DFT results

Formula	Case	Theory	Remark	Result
the aqueous oxidation of the Si-Si bond of Si(SiH3)(OH)2-SiH3 (a cluster model of silicon) by ClO⁻	3 further explicit waters, etchant at 1 mol/L, one-step oxidation	r2SCAN-D4/SMD//B3LYP-D4	this method missed its lab check	relative Gibbs energy of the pre-reactive complex (25 °C, separated reactants as zero) 0.8 kJ/mol; Gibbs energy of the transition state relative to the separated reactants (2 Si-O bonds form, Si-Si breaks and O-Cl breaks, 25 °C) 39.7 kJ/mol; G_rel of the product complex (25 °C, reference: infinitely separated reactants) -510.5 kJ/mol
the aqueous cleavage of the Si-Ge bond of Si(OH)3-GeH3 (a cluster model of SiGe) by NH2O⁻	3 further explicit waters, etchant at 1 mol/L, associative path	ωB97M-V/SMD//B3LYP-D4	this method missed its lab check	relative Gibbs energy of the pre-reactive complex (25 °C, separated reactants as zero) -31.1 kJ/mol; G_rel of the 1st TS (forming Si–O bond, 25 °C, zero at separated reactants) 10.5 kJ/mol; G_rel of the 1st intermediate (adduct, T = 25 °C, referenced to separated reactants) -11.5 kJ/mol; free energy of the second transition state (Si–Ge bond breaking) relative to the isolated reactants at 25 °C -6.6 kJ/mol; ΔG(separated reactants → Int2) at 25 °C, with the bond cleaved and a new substituent on the central atom -48.3 kJ/mol; ΔG(separated reactants → H-transfer TS3) at 25 °C -30.6 kJ/mol
aqueous cleavage of the Al-O bond of [AlF2(H2O)3-OH2]⁺ by water	water exchange in pure water, 3 additional explicit water molecules	ωB97M-V/SMD//B3LYP-D4	this method missed its lab check	relative Gibbs energy of the pre-reactive complex (25 °C, separated reactants as zero) -10.2 kJ/mol
the aqueous oxidation of the Cd-Se bond of Cd(OH)(H2O)2-SeH (a cluster model of CdSe) by H2O2	3 further explicit waters, etchant at 1 mol/L, multistep oxidation	ωB97M-V/C-PCM//B3LYP-D4	this method missed its lab check; includes the metal's uptake of water; the metal may hold too few waters	relative Gibbs energy of the pre-reactive complex (25 °C, separated reactants as zero) -23.8 kJ/mol; free energy of TS1 with respect to the isolated reactants at 25 °C (Cd–O formation with 2 H transfers) 3.8 kJ/mol; relative Gibbs energy ΔG of the intermediate (bond uncleaved, incoming non-water group bound to the metal, 25 °C, separated reactants as zero) -18.8 kJ/mol; G_rel of the product complex (25 °C, reference: infinitely separated reactants) -149.5 kJ/mol
the aqueous cleavage of the Hf-O bond of Hf(OH)3-OY(OH)2(H2O) (a cluster model of doped or mixed HfO2) by HF with H3O⁺	3 further explicit waters, etchant at 1 mol/L, its parts already together, a path on which the metal first binds the new group	ωB97M-V/C-PCM//B3LYP-D4	this method missed its lab check; includes the metal's uptake of water; the metal may hold too few waters; forms with a further bridge, which can be much lower, were left out	relative Gibbs energy of the pre-reactive complex (25 °C, separated reactants as zero) -251.3 kJ/mol; G_rel of the product complex (25 °C, reference: infinitely separated reactants) -277.0 kJ/mol
hydrolytic cleavage of the indium–oxygen bond of the In2O3 model compound InCl2(H2O)-OIn(OH)2(H2O) by H3O⁺ in aqueous acid	hydrolysis reaction, 3 additional explicit waters, etchant concentration 1 mol/L	r2SCAN-D4/SMD//B3LYP-D4	this method missed its lab check; includes the metal's uptake of water; the metal may hold too few waters; forms with a further bridge, which can be much lower, were left out	relative Gibbs energy of the pre-reactive complex (25 °C, separated reactants as zero) -84.8 kJ/mol; free energy change from the separate reactants to the In-O bond-breaking transition state at 25 °C -51.1 kJ/mol; G_rel of the product complex (25 °C, reference: infinitely separated reactants) -50.5 kJ/mol
Si(CH3)(OH)2–OSiH3 + HF2⁻(aq) (Si–O cleavage, low-k SiCOH cluster model)	associative attack at 1 molar etchant, with 6 more water molecules included explicitly	ωB97M-V/C-PCM//B3LYP-D4	this method missed its lab check	relative Gibbs energy of the pre-reactive complex (25 °C, separated reactants as zero) 18.8 kJ/mol; G_rel of the 1st TS (forming Si–F bond, 25 °C, zero at separated reactants) 69.0 kJ/mol; Gibbs free energy change for forming the intermediate adduct from the separated reactants at 25 °C 53.9 kJ/mol; ΔG(separated reactants → TS2) for Si–O bond cleavage with transfer of hydrogen at 25 °C 59.6 kJ/mol; G_rel of the product complex (25 °C, reference: infinitely separated reactants) 13.0 kJ/mol
aqueous oxidation of the Si-Si bond of SiF-Si at a corner of a ten-atom cage cut from silicon and capped with H, as on a (111) face (a cluster model of silicon) by H2O2 with F⁻	3 more explicit waters, c(etchant) = 1 mol/L, etchant preassembled, oxidation in multiple steps	PBE0-D3(BJ)/SMD//B3LYP-D4	this method missed its lab check	relative Gibbs energy of the pre-reactive complex (25 °C, separated reactants as zero) 28.2 kJ/mol; free energy of TS1 with respect to the isolated reactants at 25 °C (Si–O formation with 2 H transfers) 69.0 kJ/mol; Gibbs free energy change for forming the intermediate adduct from the separated reactants at 25 °C 33.9 kJ/mol; TS2 free energy relative to the sum of the isolated reactants (Si-O forms as Si-Si and O-O break with H transfer, T = 25 °C) 64.5 kJ/mol; G_rel of the product complex (25 °C, reference: infinitely separated reactants) -456.3 kJ/mol
the aqueous oxidation of the Si-Si bond of Si(OH)3-SiH(SiH3)2 (a cluster model of silicon) by H2O2	3 further explicit waters, etchant at 1 mol/L, multistep oxidation	ωB97M-V/C-PCM//B3LYP-D4	this method missed its lab check	relative Gibbs energy of the pre-reactive complex (25 °C, separated reactants as zero) 15.5 kJ/mol; G_rel of the 1st intermediate (adduct, T = 25 °C, referenced to separated reactants) 77.2 kJ/mol; TS2 free energy referenced to the free reactants (H-transfer step, T = 25 °C) 80.5 kJ/mol; relative Gibbs energy of the adduct INT2 (25 °C, separated reactants as zero) 51.8 kJ/mol; Gibbs energy of the third transition state relative to the separated reactants (Si-O forms, Si-Si breaks, O-O breaks and 2 H transfers, 25 °C) 101.1 kJ/mol; G_rel of the product complex (25 °C, reference: infinitely separated reactants) -513.7 kJ/mol
the aqueous cleavage of the Si-O bond of Si(OH)3-OC(O)CH3 (a cluster model of deposited SiO2) by OH⁻	3 further explicit waters, etchant at 1 mol/L, associative path	r2SCAN-D4/SMD//B3LYP-D4	this method missed its lab check	relative Gibbs energy of the pre-reactive complex (25 °C, separated reactants as zero) -27.1 kJ/mol; free energy of TS1 with respect to the isolated reactants at 25 °C (Si–O formation with 2 H transfers) 22.6 kJ/mol; Gibbs free energy change for forming the intermediate adduct from the separated reactants at 25 °C -31.0 kJ/mol; free energy of the second transition state (Si–O bond breaking) relative to the isolated reactants at 25 °C -26.1 kJ/mol; G_rel of the product complex (25 °C, reference: infinitely separated reactants) -74.7 kJ/mol
HF-mediated Si–O bond scission in aqueous Si(OH)3-OGa(OH)2(H2O) (a molecular model of gallium silicate)	associative attack at 1 molar etchant, with 3 more water molecules included explicitly	ωB97M-V/C-PCM//B3LYP-D4	this method missed its lab check; includes the metal's uptake of water; the metal may hold too few waters; forms with a further bridge, which can be much lower, were left out	relative Gibbs energy of the pre-reactive complex (25 °C, separated reactants as zero) -14.8 kJ/mol
reaction in water in which HF, acting with HCl, cleaves the Si–N bond of a Si(CH3)2(NH2)-NHSiH3 cluster used to model SiCN	3 additional explicit water molecules, 1 M preassociated etchant, associative pathway	r2SCAN-D4/SMD//B3LYP-D4	this method missed its lab check	relative Gibbs energy of the pre-reactive complex (25 °C, separated reactants as zero) -41.7 kJ/mol; free energy of TS1 with respect to the isolated reactants at 25 °C (Si–F formation with 3 H transfers) -9.0 kJ/mol; G_rel of the 1st intermediate (adduct, T = 25 °C, referenced to separated reactants) -37.4 kJ/mol; relative Gibbs energy of the adduct INT2 (25 °C, separated reactants as zero) -68.2 kJ/mol; G_rel of the product complex (25 °C, reference: infinitely separated reactants) -96.9 kJ/mol